compound  symmetry  method  result
CoNi₅Pt₆ intermetallic  #71  r2SCAN with spin–orbit coupling  magnetocrystalline anisotropy coefficient 0.31 MJ/m³; MAE 0.050 meV per magnetic atom; μ₀H_K 1.1 T; magnetic hardness parameter κ 0.93; theoretical limit of the magnetic energy product (BH)_max 89 kJ/m³
CuNiSe₄ (copper nickel selenide)  #14  r2SCAN with spin–orbit coupling  magnetocrystalline anisotropy coefficient 0.029 MJ/m³; MAE 0.020 meV per magnetic atom